Computed values

When orthorhombic Ga<sub>3</sub>GeSbAs<sub>2</sub> in Imm2, no. 44 is calculated with r2SCAN, the formation enthalpy is -0.28 eV/atom. When tetragonal ZnGaAlSiN<sub>4</sub> in I-4, no. 82 is calculated with HSE06, the formation enthalpy is -0.94 eV/atom. We ran r2SCAN on cubic Ca<sub>2</sub>C<sub>3</sub> in I-43d, no. 220 and found that its formation enthalpy is -0.13 eV/atom. We ran r2SCAN on tetragonal Ga<sub>4</sub>GeAs<sub>3</sub> in I-42m, no. 121 and found that its formation enthalpy is -0.27 eV/atom.